With OFR2, we obtain for Ni2Si3 (P63/mmc) a volume of 12.8 Å³/atom.